[GGA-PBEsol] BiLa₄Se₂S [No. 69]: volume = 29 Å³ per atom
[GGA-PBEsol] Sb₂SeS₂, two-dimensional structure, -1.5% equibiaxial in-plane strain: calculated smallest direct gap = 1.084 eV
[MACE-MPA-0 (machine-learned potential)] AlPtCoTi [No. 93]: elastic constant C11 = 157.7 GPa, elastic constant C12 = 213.8 GPa, elastic constant C13 = 166.5 GPa, elastic constant C33 = 206.7 GPa, elastic constant C44 = 69.65 GPa
[r²SCAN] SnHf₃ [No. 63]: formation energy = -0.3 eV per atom
[optPBE-vdW] Pb₄STe₃ [No. 123], uniaxially strained by +1% along [001]: volume = 34 Å³ per atom
[r2SCAN+rVV10] NiCuPt₁₀ [No. 10] (remark: doubtful: it includes the strain energy of another functional's geometry): formation energy = 0.0 eV per atom
[BEEF-vdW] IrHf₂Ge₂ [No. 127]: density of states within about 0.2 eV of the Fermi level = 0.454 states/eV per atom
[r2SCAN+D3(BJ)] C₁₈H₁₆S₂ [No. 14], external pressure of 4.5 GPa (remark: doubtful): hole mass (harmonic mean over directions) = 2.526 m_e